{"compound": "rhombohedral InGaZnO4 (R3m) with Al substituting for 11.1% of the Zn (1.4×10²¹ dopants per cm³)", "system": "crystalline, Ga and Zn in distinct layers, ordered neutral dopants, lattice constants fixed at pristine r2SCAN values, SOC neglected", "method": "TASK on r2SCAN geometries", "remark": "not checked against measurements", "Fermi level position above the conduction band edge of the undoped host in the rigid-band approximation (RBA) at the same electron count [eV]": 1.249, "density of states at the Fermi energy for a rigid-band model of the pristine host with equal electron density [per eV per cm³]": 2.1e+21}
{"compound": "rhombohedral InGaZnO4 (R3m) with Nb substituting for 11.1% of the In (1.4×10²¹ dopants per cm³)", "system": "crystal with separate Ga and Zn layers, neutral dopants in a periodic supercell, undoped r2SCAN lattice parameters, C_s site symmetry, without SOC", "method": "HSE06 on r2SCAN geometries", "remark": "not checked against measurements; another form is close in energy, and other methods may prefer it", "electron Fermi energy (E_F − E_c) with the donors replaced by host atoms and their electrons compensated by jellium [eV]": 1.374}
{"compound": "rhombohedral InGaZnO4 (R3m) with Ge substituting for 11.1% of the In (1.4×10²¹ dopants per cm³)", "system": "crystalline, Ga and Zn in distinct layers, ordered neutral dopants, lattice constants fixed at pristine r2SCAN values, SOC neglected", "method": "TASK on r2SCAN geometries", "remark": "not checked against measurements", "Fermi level relative to the conduction band minimum [eV]": 1.252}
{"compound": "InGaZnO4 (R3m) with Ti on 25% of the Zn sites (3.1×10²¹ cm⁻³)", "system": "crystal with Ga and Zn in separate layers, periodic array of neutral dopants, at the undoped r2SCAN lattice, no spin-orbit coupling", "method": "HSE06 on r2SCAN geometries", "remark": "not checked against measurements; dopant states pin the Fermi level, so the carrier count is an estimate", "Fermi level position above the conduction band edge of the undoped host in the rigid-band approximation (RBA) at the same electron count [eV]": 1.876, "density of states at the Fermi energy for a rigid-band model of the pristine host with equal electron density [per eV per cm³]": 2.9e+21}
{"compound": "Nb-substituted β-Ga2O3 (C2/m, Nb on Ga sites, Nb/(Nb+Ga) = 8.33 at.%, 3.2×10²¹ cm⁻³)", "system": "ordered array of neutral impurities, 6 nearest-neighbor O, pure host's r2SCAN lattice, local symmetry C_s, spin-orbit coupling neglected", "method": "r2SCAN", "remark": "not checked against measurements; dopant states pin the Fermi level, so the carrier count is an estimate", "Fermi level position above the conduction band edge of the undoped host in the rigid-band approximation (RBA) at the same electron count [eV]": 0.791, "density of states at the Fermi energy for a rigid-band model of the pristine host with equal electron density [per eV per cm³]": 1.3e+21}
{"compound": "SnO2 (P42/mnm) with a substitutional phosphorus concentration of 1.1×10²¹ cm⁻³ (4.17% of the tin positions)", "system": "periodic neutral impurities, r2SCAN lattice of the undoped host, spin-orbit coupling neglected", "method": "HSE06 on r2SCAN geometries", "remark": "not checked against measurements", "Fermi level relative to the conduction band minimum [eV]": 1.378}
{"compound": "rhombohedral InGaZnO4 (R3m) with Zr substituting for 11.1% of the Zn (1.4×10²¹ dopants per cm³)", "system": "crystalline, Ga and Zn in distinct layers, ordered neutral dopants, lattice constants fixed at pristine r2SCAN values, SOC neglected", "method": "r2SCAN", "remark": "not checked against measurements", "electron Fermi energy (E_F − E_c) with the donors replaced by host atoms and their electrons compensated by jellium [eV]": 1.888}
{"compound": "Hf-doped InGaZnO4 (R3m, 6.25% of In sites, 7.7×10²⁰ cm⁻³)", "system": "crystal with Ga and Zn in separate layers, periodic array of neutral dopants, at the undoped r2SCAN lattice, site symmetry 3m, no spin-orbit coupling", "method": "TASK on r2SCAN geometries", "remark": "not checked against measurements; another form is close in energy, and other methods may prefer it", "electron Fermi energy (E_F − E_c) with the donors replaced by host atoms and their electrons compensated by jellium [eV]": 0.925}